reaction ZrBr* + H* → Zr* + HBr* on Al-terminated D023-ZrAl3(110) by rev-vdW-DF2 => r(Zr···Br) of the scissile bond in the transition structure 4.97 Å, Br-H separation at the saddle point for the nascent bond 1.48 Å, magnitude of the TS imaginary frequency with the slab atoms held fixed 24 cm-1, Bader charge on the adsorbate in the transition state (net) 0.46 e, zero-point vibrational energy correction to the forward reaction barrier -0.02 eV